Computed values

crystalline Si₃Ge (P-4m2) with 2.5×10²⁰ cm⁻³ of Bi impurities at 0.694% Si-site occupancy, ordered alloy, periodic array of neutral dopants, site beside 2 Si and 2 Ge, at the undoped r2SCAN lattice, site symmetry mm2, no spin-orbit coupling; r²SCAN (remark: the same calculation in HSE06 missed its lab check; another form is close in energy, and other methods may prefer it); theoretical change in the band gap on doping (between the host-like band edges) -0.009 eV
GaAs:Si (F-43m, [Si] = 1.4×10²¹ cm⁻³, 6.25% of the Ga sublattice), periodic dopants in charge state q = 0, undoped lattice parameters from r2SCAN, w/o SOC; HSE06 on r2SCAN geometries (remark: this method missed its lab check); theoretical change in the band gap on doping (between the host-like band edges) -0.085 eV
hexagonal 2H-MoS₂ (P63/mmc) with Mo sites 2% occupied by Ta (3.7×10²⁰ dopants/cm³), bulk layered structure, periodically repeated neutral impurities, r2SCAN+rVV10 lattice of the pure host, spin-orbit coupling not included; LAK on r2SCAN+rVV10 geometries (remark: the same calculation in HSE06 missed its lab check); theoretical change in the band gap on doping (between the host-like band edges) -0.027 eV
InAs:Mg (F-43m, [Mg] = 1.1×10²¹ cm⁻³, 6.25% of the In sublattice), periodic dopant array, charge state q = 0, cell fixed to the undoped r2SCAN+rVV10 lattice, no SOC; LAK on r2SCAN geometries (remark: the same calculation in HSE06 missed its lab check); theoretical change in the band gap on doping (between the host-like band edges) 0.137 eV